Crystal & Case & Theory & Remark & Result \\
\hline
elementary step CCHCHC* → 2CHC* on the Ru(10-11) surface & - & optB88-vdW//rev-vdW-DF2 & the same calculation in rev-vdW-DF2 missed its lab check & barrier height from the adsorbed reactant to the transition state 1.50 eV \\
the reaction CH3F* → CH3* + F* on Si-terminated tetragonal WSi2(112) & - & rev-vdW-DF2 & this method missed its lab check & barrier height from the adsorbed reactant to the transition state 0.46 eV; TS energy vs. gas-phase reactant 0.24 eV \\
reaction AlH(N(CH3)3)* → Al(N(CH3)3)* + H* on Al-terminated γ-TiAl(110) & - & r2SCAN+rVV10//rev-vdW-DF2 & the same calculation in rev-vdW-DF2 missed its lab check; the slab's lower magnetic state isn't used & barrier height from the adsorbed reactant to the transition state 0.25 eV \\
dissociation of adsorbed SiH2CH3 into adsorbed CH3 and SiH2 on the Si-terminated Mo5Si3(110) surface & - & RPBE//rev-vdW-DF2 & - & barrier height from the adsorbed reactant to the transition state 1.94 eV \\
reaction Ru(C6H6)(chd)* → Ru(cyclo[CH2CHCHCHCHCH])(C6H6)* + H* on Ru/Si-terminated CsCl-type RuSi(110) & chd: 1,3-cyclohexadiene & rev-vdW-DF2 & this method missed its lab check & barrier height from the adsorbed reactant to the transition state 0.58 eV; TS energy vs. gas-phase reactant -0.26 eV \\
reaction Ta(CH3O)N* → TaN* + CH3O* on N-terminated ε-TaN(10-11) & - & RPBE//rev-vdW-DF2 & - & barrier height from the adsorbed reactant to the transition state 1.40 eV \\
reaction SiClI* → SiI* + Cl* on Si-terminated ZrSi2(021) (axes c < a < b) & - & r2SCAN+rVV10//rev-vdW-DF2 & the same calculation in rev-vdW-DF2 missed its lab check; the saddle is mainly another motion than the bond's breaking & barrier height from the adsorbed reactant to the transition state 0.33 eV \\
OH* → H* + O* on O-precovered Mo(110) (10.7 O atoms/nm²) & A = 1.12 nm² & optB88-vdW//rev-vdW-DF2 & the same calculation in rev-vdW-DF2 missed its lab check on clean surfaces' barriers; the layer has a lower arrangement that the search missed & barrier height from the adsorbed reactant to the transition state 1.28 eV; transition-state energy relative to that on the clean surface, both referenced to the gas phase 0.71 eV \\
the reaction CH3NH* → CH3N* + H* on Ni(111) & - & optB88-vdW//rev-vdW-DF2 & the same calculation in rev-vdW-DF2 missed its lab check & barrier height from the adsorbed reactant to the transition state 0.69 eV \\
the reaction CH2N* → CH2* + N* on W(110) & - & r2SCAN+rVV10//rev-vdW-DF2 & the same calculation in rev-vdW-DF2 missed its lab check & barrier height from the adsorbed reactant to the transition state 0.87 eV \\
loss of one H from SiH3OC(CH3)(CHC(CH3)(O))* to form SiH2OC(CH3)(CHC(CH3)(O))* and H* on Si-terminated NiSi2(111) & - & optB88-vdW//rev-vdW-DF2 & the same calculation in rev-vdW-DF2 missed its lab check; a lower, chelated state may have been missed & barrier height from the adsorbed reactant to the transition state 0.82 eV \\
decomposition of surface-bound CF2 to surface-bound CF and fluorine adatom on Cu(111) & - & optB88-vdW//rev-vdW-DF2 & the same calculation in rev-vdW-DF2 missed its lab check & barrier height from the adsorbed reactant to the transition state 0.67 eV \\
elementary step CH2CH* → C2H2* + H* at the Co/Si-terminated (100) surface of CoSi & - & r2SCAN+rVV10//rev-vdW-DF2 & the same calculation in rev-vdW-DF2 missed its lab check; the slab's lower magnetic state isn't used & barrier height from the adsorbed reactant to the transition state 1.38 eV \\
surface reaction Ir(CH3CH(CH2)CH3)(CO)3(ads) → Ir(CO)3(ads) + CH3CH(CH2)CH3(ads) on IrAl(110) with mixed Al/Ir termination & - & RPBE//rev-vdW-DF2 & a lower path, on which other bonds change too, may exist & barrier height from the adsorbed reactant to the transition state 1.38 eV \\
the reaction CHNH2* → CHNH* + H* on Mo/N-terminated β-Mo2N(001) & - & rev-vdW-DF2 & this method missed its lab check & barrier height from the adsorbed reactant to the transition state 0.72 eV \\
breakdown of CHCHCH already adsorbed on Al/Co-terminated CoAl(110) into C2H2* and CH* & - & optB88-vdW//rev-vdW-DF2 & the same calculation in rev-vdW-DF2 missed its lab check & barrier height from the adsorbed reactant to the transition state 0.45 eV \\
Ti–ligand bond scission in Ti(N(CH3)2)* forming Ti* and N(CH3)2* on Al3Ti(110) with Al termination & - & optB88-vdW//rev-vdW-DF2 & the same calculation in rev-vdW-DF2 missed its lab check; the program warned about an electronic state & barrier height from the adsorbed reactant to the transition state 0.87 eV \\
decomposition of surface-bound RhCl2 to surface-bound RhCl and chlorine adatom on Rh(211) & - & optB88-vdW//rev-vdW-DF2 & the same calculation in rev-vdW-DF2 missed its lab check & barrier height from the adsorbed reactant to the transition state 0.15 eV \\
reaction CN* → C* + N* on Si-terminated C49-TiSi2(021) (axes a < c < b) & - & rev-vdW-DF2 & this method missed its lab check & barrier height from the adsorbed reactant to the transition state 0.69 eV \\
surface reaction PO(ads) → O(ads) + P(ads) on Al-terminated θ-CuAl2(001) & - & RPBE//rev-vdW-DF2 & the surface itself rearranges & barrier height from the adsorbed reactant to the transition state 0.49 eV \\
dissociation of adsorbed SiBr2Cl into SiBrCl* and Br* on Si-terminated TaSi2(10-12) & - & optB88-vdW//rev-vdW-DF2 & the same calculation in rev-vdW-DF2 missed its lab check & barrier height from the adsorbed reactant to the transition state 0.17 eV \\
SiF3N(CH3)2* → N(CH3)2* + SiF3* on Si-terminated RhSi(011) (MnP type, lattice parameters b < a < c) & - & rev-vdW-DF2 & this method missed its lab check & barrier height from the adsorbed reactant to the transition state 0.21 eV; TS energy vs. gas-phase reactant -0.67 eV \\
dissociation of adsorbed CH3NC(CH2)N into adsorbed CH2CN and CH3N on the Al-terminated RuAl(100) surface & - & rev-vdW-DF2 & this method missed its lab check & barrier height from the adsorbed reactant to the transition state 1.36 eV \\
the reaction SiH3CH2CHCH2* → CH2CHCH2* + SiH3* on Si-terminated IrSi(011) (axes b < a < c) & - & optB88-vdW//rev-vdW-DF2 & the same calculation in rev-vdW-DF2 missed its lab check; a pose with a barely broken bond is lower; it probably has a faster way to split & barrier height from the adsorbed reactant to the transition state 1.41 eV \\
reaction Al(acac)(CH3)* → Al(acac)* + CH3* on Al/Rh-terminated RhAl(110) & acac: acetylacetonate & r2SCAN+rVV10//rev-vdW-DF2 & the same calculation in rev-vdW-DF2 missed its lab check & barrier height from the adsorbed reactant to the transition state 1.16 eV \\
the reaction CF3C(O)CCOH* → CF3C(O)CCO* + H* on Ir(211) & - & rev-vdW-DF2 & this method missed its lab check & barrier height from the adsorbed reactant to the transition state 0.78 eV; TS energy vs. gas-phase reactant -3.58 eV \\
reaction CoCp(CO)* → Co(Cp)* + CO* on Co/Si-terminated CoSi2(110) & - & r2SCAN+rVV10//rev-vdW-DF2 & the same calculation in rev-vdW-DF2 missed its lab check & barrier height from the adsorbed reactant to the transition state 0.77 eV \\
SiH2F* dissociation to SiHF* + H* over the hexagonal MoSi2(10-11) surface with Si termination & - & r2SCAN+rVV10//rev-vdW-DF2 & the same calculation in rev-vdW-DF2 missed its lab check; the surface itself rearranges; a pose with a barely broken bond is lower & barrier height from the adsorbed reactant to the transition state 0.06 eV \\
Nb–ligand bond scission in Nb(N(CH3)2)* forming Nb* and N(CH3)2* on NbSi2(10-12) with Si termination & - & RPBE//rev-vdW-DF2 & - & barrier height from the adsorbed reactant to the transition state 1.29 eV \\
reaction Sc(Me-amd)* → Sc(CH3NC(CH3)NCH2)* + H* on Al/Sc-terminated Al3Sc(111) & Me-amd: N,N'-dimethylacetamidinate & r2SCAN+rVV10//rev-vdW-DF2 & the same calculation in rev-vdW-DF2 missed its lab check & barrier height from the adsorbed reactant to the transition state 1.09 eV \\
decomposition of surface-bound CH3OH to surface-bound CH2OH and hydrogen adatom on Co(0001) & - & RPBE//rev-vdW-DF2 & - & barrier height from the adsorbed reactant to the transition state 1.14 eV; TS energy vs. gas-phase reactant 1.14 eV \\
Si3H8* dissociation to SiH3SiHSiH3* + H* over Si-terminated TiSi(210) (lattice constants b < c < a) & - & r2SCAN+rVV10//rev-vdW-DF2 & the same calculation in rev-vdW-DF2 missed its lab check; an adsorbate has partly split; it probably has a faster way to split & barrier height from the adsorbed reactant to the transition state 0.60 eV \\